Computed values

[DFT (PBEsol)] Ba8Ga3FeSe4 (space group Cm): heat of formation = -1.0 eV atom⁻¹
[DFT (PBEsol)] Lu2TlF7 (space group Cmmm): heat of formation = -3.6 eV atom⁻¹
[HSE06 hybrid DFT] Hf3Pd5 (space group P4/mmm) (remark: doubtful: it includes the strain energy of another functional's geometry): heat of formation = -0.9 eV atom⁻¹
[DFT (PBEsol)] In6GaAs2Sb5 (space group R3m): heat of formation = -0.1 eV atom⁻¹
[PET-OMat-S (machine-learned potential)] Ta2VFe (space group P4/mmm): heat of formation = -0.1 eV atom⁻¹
[MS-PBEl] Ag4CuIn (space group Amm2) (remark: doubtful: it includes the strain energy of another functional's geometry): heat of formation = 0.0 eV atom⁻¹
[HSE06 hybrid DFT] K2I3Br (space group C2/m) (remark: doubtful: it includes the strain energy of another functional's geometry): heat of formation = -1.1 eV atom⁻¹
[r2SCAN meta-GGA] Ba2In2O5 (space group C2/m): heat of formation = -2.3 eV atom⁻¹